Simulation summary

- C14H10O2N2Br2 (P-1, #2): r2SCAN+rVV10 electron occupation of the 2p subshell per nitrogen atom 3.3, barycentre of the filled part of the N 2p band referenced to the valence band edge E_v -4.65 eV, electron occupation of the 4p subshell per bromine atom 5.0, barycentre of the filled part of the Br 4p band referenced to the valence band edge E_v -2.93 eV
- Ba6Bi3Sb (P21/c): r2SCAN+rVV10 electron occupation of the 5s subshell per antimony atom 1.8, barycentre of the filled part of the Sb 5s band referenced to the valence band edge E_v -7.56 eV, electron occupation of the 5p subshell per antimony atom 5.0, barycentre of the filled part of the Sb 5p band referenced to the valence band edge E_v -0.77 eV
- C9H11N3O4 (P21, #4): r2SCAN+rVV10 electron occupation of the 2p subshell per nitrogen atom 3.8, barycentre of the filled part of the N 2p band referenced to the valence band edge E_v -6.07 eV
- Hf3Ti3NiSb2 (P-62m, #189): DFT-r2SCAN electron occupation of the 5s subshell per antimony atom 1.5, occupied Sb 5s band center relative to the Fermi level -10.56 eV, electron occupation of the 5p subshell per antimony atom 3.7, occupied Sb 5p band center relative to the Fermi level -3.96 eV
- MnCmOTe2 (C2/m, #12): DFT-r2SCAN electron occupation of the 2p subshell per oxygen atom 4.8, occupied O 2p band center relative to the Fermi level -4.56 eV, electron occupation of the 5s subshell per tellurium atom 1.8, occupied Te 5s band center relative to the Fermi level -11.21 eV, electron occupation of the 5p subshell per tellurium atom 4.6, occupied Te 5p band center relative to the Fermi level -2.72 eV
- C16H15N3O2S (P-1, #2): r2SCAN+rVV10 electron occupation of the 2p subshell per nitrogen atom 3.5, barycentre of the filled part of the N 2p band referenced to the valence band edge E_v -4.35 eV, electron occupation of the 3p subshell per sulfur atom 1.6, barycentre of the filled part of the S 3p band referenced to the valence band edge E_v -7.64 eV
- C5H7N3O2S (P21/c, #14): r2SCAN+rVV10 electron occupation of the 2p subshell per nitrogen atom 2.8, barycentre of the filled part of the N 2p band referenced to the valence band edge E_v -5.73 eV, electron occupation of the 3p subshell per sulfur atom 3.9, barycentre of the filled part of the S 3p band referenced to the valence band edge E_v -3.24 eV
- C10H12O4S (P21, #4): r2SCAN+rVV10 electron occupation of the 3p subshell per sulfur atom 1.7, barycentre of the filled part of the S 3p band referenced to the valence band edge E_v -6.33 eV